Simulation summary

r2SCAN+rVV10//rev-vdW-DF2 run on bond scission of adsorbed CCHCHCHO that gives CCHCCHO* and H* on molybdenum (321) (remark: the same calculation in rev-vdW-DF2 missed its lab check) finished: activation barrier from the adsorbed reactant = 0.64 eV
r2SCAN+rVV10//rev-vdW-DF2 run on bond scission of adsorbed CH2CHCHCO that gives CHCHCHCO* and H* on rhodium (211) (remark: the same calculation in rev-vdW-DF2 missed its lab check; the slab's lower magnetic state isn't used) finished: activation barrier from the adsorbed reactant = 0.55 eV, energy of the transition state relative to the gas-phase reactant = -3.11 eV
RPBE//rev-vdW-DF2 run on bond scission of adsorbed Ir(CH2CHCH2) that gives Ir(CH2CCH2)* and H* on iridium (111) finished: activation barrier from the adsorbed reactant = 1.42 eV
optB88-vdW//rev-vdW-DF2 run on SiCl2N(C(CH3)(NCH3))(CH3)* → Me-amd* + SiCl2* on the Si-terminated NiSi2(111) surface, Me-amd: N,N'-dimethylacetamidinate (remark: the same calculation in rev-vdW-DF2 missed its lab check) finished: activation barrier from the adsorbed reactant = 0.81 eV
r2SCAN+rVV10//rev-vdW-DF2 run on elementary step Al(N(CH3)2)Br2* → Al(N(CH3)2)Br* + Br* over γ-TiAl(110) with Al termination (remark: the same calculation in rev-vdW-DF2 missed its lab check; the slab's lower magnetic state isn't used) finished: activation barrier from the adsorbed reactant = 0.20 eV, energy of the transition state relative to the gas-phase reactant = -2.47 eV
optB88-vdW//rev-vdW-DF2 run on reaction Ru(acac)2(CO)2* → Ru(CH3C(O)CC(CH3)O)(acac)(CO)2* + H* on Al-terminated RuAl(100) precovered with 1.9 acac per nm², 1.61 nm² cell, acac: acetylacetonate (remark: the same calculation in rev-vdW-DF2 missed its lab check on clean surfaces' barriers; the barrier may be too high, as the path starts above the reactants' lowest state) finished: activation barrier from the adsorbed reactant = 1.06 eV
optB88-vdW//rev-vdW-DF2 run on the reaction Cu(hfac)2* → Cu(hfac)* + hfac* on Al-terminated θ-CuAl2(001) precovered with 3.8 C2H5 per nm², 1.83 nm² cell, hfac: hexafluoroacetylacetonate (remark: the same calculation in rev-vdW-DF2 missed its lab check on clean surfaces' barriers; the surface itself rearranges; further bonds break past the saddle) finished: activation barrier from the adsorbed reactant = 0.27 eV, energy of the transition state relative to the gas-phase reactant = -4.68 eV, energy of the transition state less that on the clean surface, both relative to the gas = 1.63 eV
optB88-vdW//rev-vdW-DF2 run on reaction Ru(cyclo[C(CHCH3)CHCHCHCH])(dmpd)* → Ru(dmpd)* + cyclo[C(CHCH3)CHCHCHCH]* on Ru(10-11), dmpd: 2,4-dimethylpentadienyl (remark: the same calculation in rev-vdW-DF2 missed its lab check; close to its periodic image, so may depend on the cell's size; the barrier may be too low, as DFT didn't follow the whole path; the saddle is mainly another motion than the bond's breaking) finished: activation barrier from the adsorbed reactant = 0.45 eV
rev-vdW-DF2 run on CCHCC(a) → CHC(a) + C2(a) on the cobalt (0001) surface (remark: this method missed its lab check) finished: activation barrier from the adsorbed reactant = 1.18 eV
rev-vdW-DF2 run on C2H4(ads) → CH2CH(ads) + H(ads) on RhAl(110) with mixed Al/Rh termination (remark: this method missed its lab check) finished: activation barrier from the adsorbed reactant = 0.72 eV, energy of the transition state relative to the gas-phase reactant = -0.38 eV
rev-vdW-DF2 run on surface reaction CH3CH(OH)CH2NCH2* → CH3CH(O)CH2NCH2* + H* on the Ni-terminated δ-Ni2Si(100) surface (axes b < a < c) (remark: this method missed its lab check) finished: activation barrier from the adsorbed reactant = 0.80 eV, energy of the transition state relative to the gas-phase reactant = -1.09 eV
optB88-vdW//rev-vdW-DF2 run on bond scission in SiH3N(CH3)2* giving N(CH3)2* and SiH3* on C49-TiSi2(021) terminated by Si atoms (lattice constants a < c < b) (remark: the same calculation in rev-vdW-DF2 missed its lab check; the surface itself rearranges; the barrier may be too low, as DFT didn't follow the whole path) finished: activation barrier from the adsorbed reactant = 0.54 eV, energy of the transition state relative to the gas-phase reactant = -0.63 eV
optB88-vdW//rev-vdW-DF2 run on reaction Rh(acac)(CO)2* → Rh(CH3C(O)CHC(CH2)O)(CO)2* + H* on Si-terminated MnP-type RhSi(011) (axes b < a < c), acac: acetylacetonate (remark: the same calculation in rev-vdW-DF2 missed its lab check) finished: activation barrier from the adsorbed reactant = 0.33 eV, energy of the transition state relative to the gas-phase reactant = -2.60 eV
optB88-vdW//rev-vdW-DF2 run on AlF3(ads) → AlF2(ads) + F(ads) on IrAl(110) with mixed Al/Ir termination (remark: the same calculation in rev-vdW-DF2 missed its lab check) finished: activation barrier from the adsorbed reactant = 0.78 eV, energy of the transition state relative to the gas-phase reactant = -1.52 eV
optB88-vdW//rev-vdW-DF2 run on surface reaction AlH(N(CH3)3)(ads) → Al(N(CH3)3)(ads) + H(ads) on Ni(111) (remark: the same calculation in rev-vdW-DF2 missed its lab check) finished: activation barrier from the adsorbed reactant = 0.03 eV
r2SCAN+rVV10//rev-vdW-DF2 run on reaction Ti(N(CH3)2)(Cp)* → Ti(Cp)* + N(CH3)2* on N/Ti-terminated TiN(100) (remark: the same calculation in rev-vdW-DF2 missed its lab check; the saddle has no imaginary mode on a rigid slab) finished: activation barrier from the adsorbed reactant = 1.76 eV